Simulation summary

When holes in SrMgH4 (Cmc21) is calculated with r²SCAN with spin–orbit coupling, the peak thermoelectric power factor per relaxation time at 300 K for a thermopower magnitude of 100 μV/K or more is 3.8 ×10¹⁰ W/(m K² s) and the peak thermoelectric power factor per relaxation time at 600 K for a thermopower magnitude of 100 μV/K or more is 20 ×10¹⁰ W/(m K² s).
We ran r2SCAN meta-GGA on Ru2O5 (C2/m) and found that its Ru rms displacement from equilibrium along a, ⟨u_a²⟩^(1/2), at 298 K is 0.067 Å, its RMS atomic displacement (Ru, b axis, 298 K) is 0.059 Å, its Ru c-axis RMS displacement at 298 K is 0.059 Å, its O rms displacement from equilibrium along a, ⟨u_a²⟩^(1/2), at 298 K is 0.085 Å, its RMS atomic displacement (O, b axis, 298 K) is 0.085 Å and its O c-axis RMS displacement at 298 K is 0.083 Å.
We ran HSE06 with spin–orbit coupling on the strontium calcium phosphide Sr2Ca3P4 (P21/c) and found that its thermopower of the undoped material at 900 K assuming DOS-proportional scattering is -51 μV/K.
When half-Heusler LiCdAs is calculated with r2SCAN meta-GGA, the average Li vibrational frequency ωav is 265 cm-1, the average Cd vibrational frequency ωav is 96 cm-1 and the average As vibrational frequency ωav is 150 cm-1.